DFT results

r2SCAN predicts that inverse spinel Mg2SnO4 (Imma) has a u_rms(Mg) along a at 298 K of 0.071 Å, a u_rms(Mg) along b at 298 K of 0.072 Å, a 298 K rms displacement ⟨u_c²⟩^(1/2) of magnesium atoms of 0.071 Å, a u_rms(Sn) along a at 298 K of 0.064 Å, a u_rms(Sn) along b at 298 K of 0.051 Å and a 298 K rms displacement ⟨u_c²⟩^(1/2) of tin atoms of 0.057 Å.
HSE06+SOC predicts that electron transport in γ-O3W has a S at carrier concentration 1e+18 cm⁻³ and T = 300 K of -506 μV K⁻¹, a S at carrier concentration 1e+19 cm⁻³ and T = 300 K of -314 μV K⁻¹, a S at carrier concentration 1e+20 cm⁻³ and T = 300 K of -148 μV K⁻¹ and a S at carrier concentration 1e+21 cm⁻³ and T = 300 K of -25 μV K⁻¹.
r2SCAN gives CaF6Pt (P-31c) (300 K) an a-axis phonon thermal conductivity κ_ph of 1.6 W/(m K), a lattice thermal conductivity along the b axis of 1.6 W/(m K) and a lattice thermal conductivity κ_l in the c direction of 3.1 W/(m K).
r2SCAN and r2SCAN+rVV10 predicts that Ba2GaOSb (P21/m) has a high-frequency dielectric constant of 9.80, an ionic dielectric constant ε_ion of 8.38, a real part of the refractive index of 3.13, a linear birefringence of 0.690, a sub-gap reflectivity R of 0.266 and an electronic polarisability of 26.6 Å³ per formula unit.